Calculated properties

According to r²SCAN+rVV10, the etch step (*O)2SiF2 + CHF3(g) → (*O)SiF3 + *OCHF2 (CHF3 breaking the Si-O back bond) on a-SiO$_2$ with 4.1 F atoms/nm² (at the Si that starts bonded to F at 1.56, F at 1.58, O at 1.60 and O at 1.61 Å, whose 1.61 Å bond breaks, 1.45 nm² cell) (remark: not checked against measurements; one patch of a glass that a learned potential made; one site of one small amorphous model; the surface is metastable, as it has a lower form) has an adsorption energy before reaction (negative if bound) of -0.38 eV and a reaction energy (from the separated reactants to the product) of -0.17 eV.
According to HSE06 on r²SCAN geometries, an O atom (bonded to 1 In, 1 Ga and 1 Zn; 3.08 Å from the defect) at an O vacancy (charge 0; the missing O was bonded to 1 In, 1 Ga and 1 Zn; nearest metals Ga at 1.7 Å, Zn at 1.8 Å, In at 2.4 Å, Zn at 3.2 Å and In at 3.4 Å) in InGaZnO$_4$ in the amorphous phase (remark: such values missed their lab check; a learned potential made the glass) has a quadrupole coupling C_Q of ¹⁷O of 3.56 MHz.